Computed values

| compound | case | functional | remark | vacuum level (VL) offset of the +P face with respect to the −P face [eV] |
|---|---|---|---|---|
| vacuum-separated HfO$_{2}$ (111) slab containing 5 cation planes and constructed from the non-centrosymmetric orthorhombic structure (space group Pca2_1) | polar direction c, 3 O → 2 N exchanges at a density of 1 per 45 Å² on each side | r2SCAN on r2SCAN+rVV10 geometries | not checked against measurements | -1.49 |
| a free-standing (011) film of 6 cation layers cut from polar orthorhombic (Pca21) ZrO2 | polar axis c, with 3 H2O taken up on each face and 1 × (H⁺ taken off on the positive face and H⁺ added on the negative face) per 38 Å² cell | LDA on r2SCAN+rVV10 geometries | not checked against measurements; some molecules are loosely bound and turn easily; sensitive to the arrangement of H | -0.82 |